DFT results

| compound | space group | system | functional | remark | surface energy [J m-2] |
|---|---|---|---|---|---|
| monoclinic MnGa₁₄SiAs₁₆ (110) | Cm | - | r2SCAN meta-GGA | - | 0.70 |
| tetragonal aluminum tantalate (100) | I4₁md | - | r2SCAN meta-GGA | - | 1.06 |
| monoclinic CaAl₄SiN₆ (001) | P2₁ | - | r2SCAN meta-GGA | - | 1.62 |
| orthorhombic BaVO₃Br (100) | Pnma | - | r2SCAN meta-GGA | - | 0.24 |
| monoclinic ZnGaAlSiN₄ (100) | Pc | - | r2SCAN meta-GGA | - | 2.26 |
| tetragonal Al₂VO₄ (211) | P4₁22 | - | r2SCAN+U | may be polar | 2.00 |
| Zr2Ga | P63/mmc | (11-20) surface | r2SCAN meta-GGA | - | 1.70 |
| monoclinic IrPd₈Au₃Sn₁₂ (021) | P2/m | - | r2SCAN meta-GGA | - | 0.96 |
| rhombohedral Os₄GeSi₃ (011̄2) | R3 | - | r2SCAN meta-GGA | may be polar | 2.25 |
| orthorhombic Mn₂Co₃Al (131) | Cmmm | - | r2SCAN meta-GGA | - | 2.42 |
| monoclinic Si₉O₄N₇ (001) | P2₁ | - | r2SCAN meta-GGA | - | 2.01 |
| tetragonal niobium-germanium (100) | P4/mmm | - | r2SCAN meta-GGA | - | 1.68 |
| LaNbO4 | Pbcn | (010) surface | r2SCAN+rVV10 | - | 0.90 |
| Rb7TlCrMo7Sb8O48 | Cm | (201) surface, another cut, no spin | r2SCAN meta-GGA | perhaps lowered by a distortion | 0.89 |
| La3Th2Si3C | P63/mcm | (11-20) surface | r2SCAN meta-GGA | - | 0.98 |
| monoclinic Os₂As₂TeSe (100) | P2₁ | - | r2SCAN+rVV10 | - | 1.06 |
| TlLaMo2O8 | I-4 | (112) surface | r2SCAN meta-GGA | - | 0.35 |
| monoclinic Ca₃Pt₂ (001) | C2/m | - | r2SCAN meta-GGA | - | 0.42 |
| tetragonal Ca₃AsTe (001) | I4/mmm | - | r2SCAN meta-GGA | - | 0.27 |
| cubic silver sulfide (110) | Pn3̄m | - | r2SCAN meta-GGA | - | 0.20 |
| cubic Zn₂Ti₃O₈ (110) | P4₃32 | - | r2SCAN meta-GGA | - | 0.76 |
| triclinic Te₇O₆F₃₀ (11̄0) | P1̄ | - | r2SCAN+rVV10 | - | 0.15 |
| Dy10TiSi9O34 | Cm | (31-1) surface | r2SCAN meta-GGA | perhaps lowered by a distortion | 1.43 |
| monoclinic Mg₃Sc₂GeS₄ (301̄) | C2/m | - | r2SCAN meta-GGA | - | 0.53 |
| monoclinic Pd₅Pb₃ (210) | P2/c | - | r2SCAN meta-GGA | perhaps lowered by a distortion | 0.82 |
| rhombohedral PbSnTa₂S₄ (0001) | R3m | - | r2SCAN+rVV10 | - | 0.21 |
| Na12Nb4O15(O2) | P1 | (001) surface | r2SCAN meta-GGA | - | 0.80 |
| hexagonal Sc₄Mo₁₂N₂₁ (112̄0) | P6̄2m | - | r2SCAN meta-GGA | - | 2.44 |
| hexagonal LiCu₃AlSbO₆ (213̄0) | P6₃22 | - | r2SCAN meta-GGA | - | 1.07 |
| orthorhombic CoNiSi₂ (101) | Pmn2₁ | - | r2SCAN meta-GGA | - | 1.91 |
| hexagonal Y₃Th₂Sn₃ (112̄2) | P6₃/mcm | - | r2SCAN meta-GGA | - | 1.11 |
| TiMo7N12 | Cm | (023) surface | GGA-PBEsol | - | 1.88 |